Calculated properties

orthorhombic CaO2SeSn (Amm2, orthorhombic), at 10 GPa / PET-OMat-S+D3(BJ) (machine-learned potential) / cell volume per atom 16.1 Å3/atom
hexagonal CuS3Sc2Se (P-6m2, hexagonal), +1.5% uniaxial strain along [11-20] / PBE+D3(BJ) / cell volume per atom 21.0 Å3/atom